Simulation summary

Au7GaAl2 (C2/c) | r²SCAN | mean Bader charge (Au) -0.67 e | mean Bader charge (Ga) 0.76 e | mean Bader charge (Al) 1.97 e
K2Os(NO)(NO2)2Cl3 (P21/m) | r²SCAN | mean Bader charge (K) 0.89 e | mean Bader charge (Os) 1.67 e | mean Bader charge (N) 0.33 e | mean Bader charge (Cl) -0.60 e | mean Bader charge (O) -0.53 e
RuRhPdPt (P4mm) | r²SCAN | mean Bader charge (Ru) 0.32 e | mean Bader charge (Rh) -0.04 e | mean Bader charge (Pd) -0.02 e | mean Bader charge (Pt) -0.26 e
C15H15NO6S (P-1) | r2SCAN+rVV10 | mean Bader charge (C) 0.28 e | mean Bader charge (H) 0.10 e | mean Bader charge (O) -1.26 e | mean Bader charge (N) -1.34 e | mean Bader charge (S) 3.14 e
Ti6Pd5Sn (Cmmm) | r²SCAN | mean Bader charge (Ti) 1.20 e | mean Bader charge (Pd) -1.30 e | mean Bader charge (Sn) -0.69 e
intermetallic CaNi2Zn3 (P6/mmm) | r²SCAN | mean Bader charge (Ca) 1.37 e | mean Bader charge (Ni) -0.54 e | mean Bader charge (Zn) -0.10 e
O6Se2V (P4cc) | r2SCAN+U | mean Bader charge (V) 2.19 e | mean Bader charge (Se) 2.12 e | mean Bader charge (O) -1.07 e
NaCoIO6 (P312) | r²SCAN | mean Bader charge (Na) 0.91 e | mean Bader charge (Co) 1.67 e | mean Bader charge (I) 3.56 e | mean Bader charge (O) -1.02 e
Y2Mn3Si5 (P4/mnc) | r²SCAN | mean Bader charge (Y) 1.62 e | mean Bader charge (Mn) 0.13 e | mean Bader charge (Si) -0.73 e
intermetallic Ba12RhPd6 (R-3) | r²SCAN | mean Bader charge (Ba) 1.01 e | mean Bader charge (Rh) -1.84 e | mean Bader charge (Pd) -1.71 e
InO6ScTe (P-31c) | r²SCAN | mean Bader charge (Sc) 2.12 e | mean Bader charge (In) 2.07 e | mean Bader charge (Te) 3.44 e | mean Bader charge (O) -1.27 e
Tl2Sc2HfTe6 (thallium scandium hafnium telluride) (C2/m) | r2SCAN+rVV10 | mean Bader charge (Tl) 0.52 e | mean Bader charge (Sc) 1.69 e | mean Bader charge (Hf) 1.87 e | mean Bader charge (Te) -1.05 e
intermetallic CrFe2Pd6 (Fmmm) | r²SCAN | mean Bader charge (Cr) 0.93 e | mean Bader charge (Fe) 0.72 e | mean Bader charge (Pd) -0.39 e
At3Ba6BiSb2 (C2/m) | r2SCAN+rVV10 | mean Bader charge (Ba) 1.33 e | mean Bader charge (Bi) -1.81 e | mean Bader charge (Sb) -1.86 e | mean Bader charge (At) -0.82 e
Sr4GaAs4 (strontium gallium arsenide) (P42/nmc) | r2SCAN+rVV10 | mean Bader charge (Sr) 1.42 e | mean Bader charge (Ga) 0.44 e | mean Bader charge (As) -1.53 e
Y3ReO7 (C2221) | r²SCAN | mean Bader charge (Y) 2.25 e | mean Bader charge (Re) 2.59 e | mean Bader charge (O) -1.33 e
intermetallic Ca2Cu2Al (Immm) | r²SCAN | mean Bader charge (Ca) 1.32 e | mean Bader charge (Cu) -1.29 e | mean Bader charge (Al) -0.04 e
intermetallic Ga4Al5 (Cmmm) | r²SCAN | mean Bader charge (Ga) -0.49 e | mean Bader charge (Al) 0.39 e
TaW2Si6 (tantalum tungsten silicide) (C222) | r²SCAN | mean Bader charge (Ta) 0.90 e | mean Bader charge (W) 0.19 e | mean Bader charge (Si) -0.21 e
ZrAl2Si (zirconium aluminum silicide) (Cmcm) | r²SCAN | mean Bader charge (Zr) 1.20 e | mean Bader charge (Al) 0.82 e | mean Bader charge (Si) -2.84 e
La2SSb (P-3m1) | r2SCAN+rVV10 | mean Bader charge (La) 1.57 e | mean Bader charge (Sb) -1.59 e | mean Bader charge (S) -1.55 e
Ca2MgZn4Si3 (P-4m2) | r²SCAN | mean Bader charge (Ca) 1.39 e | mean Bader charge (Mg) 1.50 e | mean Bader charge (Zn) -0.36 e | mean Bader charge (Si) -0.95 e
zinc-blende beryllium polonide (F-43m) | r²SCAN | mean Bader charge (Be) 1.47 e | mean Bader charge (Po) -1.47 e
La3GeSb (Cmcm) | r2SCAN+rVV10 | mean Bader charge (La) 1.21 e | mean Bader charge (Ge) -1.91 e | mean Bader charge (Sb) -1.73 e